Calculated properties

compound, space group, case, method, remark, electron affinity [eV], measured
ZrGeO4, Cmmm, "(100) surface, 9.8 Å film", PBEsol, -, 6.96, -
Pb2SeTe, #99, "(110) face, 6.3 Å thick", LDA, -, 3.79, -
GaSb, -, "(110) film, about 9 Å thick, with As for the outermost Sb", revPBE, -, 3.91, -
Al6SbAs5, #157, "(10-10) face, 12.2 Å thick", PBEsol, -, 3.96, -
Janus SnSSe, -, "isolated sheet, 3 monolayers", optB88-vdW, doubtful, 5.98, -
CuPt-ordered Ga2AsSb, -, "(11-20) face, 6.4 Å thick", PBE, -, 4.61, -
InGaSeTe, #8, "isolated sheet, 2 monolayers", PBE+D3(BJ), doubtful, 4.25, -
HfSSe, -, isolated sheet, SCAN, -, 5.16, -
hexagonal Na3Sb, P63/mmc, "(0001) surface, 14.2 Å film", revTPSS, -, 2.03, Na3Sb (P63/mmc): electron affinity 2.1 eV
B1 GaN, -, "(001) face, 8.5 Å thick", revPBE+D3(BJ), -, 4.24, "GaN (wurtzite, P63mc): electron affinity 4.1 eV (298 K)"
β-H2NiO2, -, "isolated sheet, 2 monolayers", r2SCAN+rVV10, -, 0.92, -
AgTaO3, #167, "(11-20) face, 8.2 Å thick", PBEsol, -, 4.06, -